Crystal  Symmetry  Case  Theory  Remark  Result
InSiAs  #44  -  r2SCAN+rVV10  -  lattice thermal conductivity along the most conductive direction at room temperature (BTE, r2SCAN) 22.25 W m-1 K-1
Mo2SiAs  #187  (20-21) surface plane  r²SCAN  -  specific surface energy 2.14 J m⁻²
CaAlSiO3N  #62  -  r²SCAN  -  formation energy -2.55 eV per atom
TcTeSe  #216  -  r2SCAN+rVV10  -  volume 22.3 Å3/atom
Na9Li3Fe6(PO4)8  #146  -  r2SCAN+U, with HSE06's ε∞  -  static dielectric constant 8.0
SrSnTe2  #12  -  r²SCAN  -  formation energy -1.11 eV per atom
MnSiN2 (manganese silicon nitride)  #33  temperature: 300  Boltzmann equation in r2SCAN  -  r2SCAN BTE mode-averaged phonon linewidth normalized by frequency at room temperature 0.64 %; fractional contribution of intermode tunnelling to κph at room temperature from the phonon Boltzmann equation in r2SCAN 0.47 %
ZnTi3N2  #194  (10-10) surface plane  r²SCAN  -  specific surface energy 1.71 J m⁻²
Fe2Co7Al2B8  #44  -  r²SCAN  the magnetic order is undecided  largest site-resolved magnetic moment 1.82 μ_B; magnetic polarization J 0.00 T; absolute spin polarisation at the Fermi level 0.00 %; ferromagnetic stabilization energy relative to the lowest competing magnetic order -20 meV per magnetic atom
SrSc2O4  Cmcm  -  HSE  -  lattice thermal conductivity κa at room temperature (Boltzmann transport, HSE06 hybrid functional) 10.72 W m-1 K-1; lattice thermal conductivity along the b axis at room temperature from the Boltzmann transport equation with HSE06 6.65 W m-1 K-1; phonon thermal conductivity along c at room temperature from Boltzmann transport calculations with the HSE06 hybrid functional 7.50 W m-1 K-1; cutoff MFP giving half of the total lattice thermal conductivity at room temperature by the BTE with the HSE06 hybrid functional 29.0 nm; directionally averaged lattice thermal conductivity κL of the isotopically pure crystal at room temperature from the HSE06 phonon BTE 8.31 W m-1 K-1; four-phonon scattering rate normalized to the total rate for heat-carrying phonons at room temperature (BTE at the HSE06 level) 6.6 %
HfTiN2  P4/mmm  -  phonons alone in r2SCAN, at 300 K  -  electron λ_mfp (300 K, r2SCAN) 3.0 nm
Be18Al3CrO24  #162  -  HSE06, on the structure from r2SCAN+U, of the electrons alone, at long wavelengths  -  index of refraction 1.746; birefringence Δn 0.029